- HfIn2Al (space group I-4m2): OFR2 E_f -0.2 eV atom⁻¹
- Sc2NiAs (space group Amm2): LDA E_f -1.0 eV atom⁻¹
- HgHfPd (space group P4/nmm): HSE E_f -0.5 eV atom⁻¹
- ScAsO4 (space group Pbcn): SevenNet-0 (machine-learned potential) E_f -2.2 eV atom⁻¹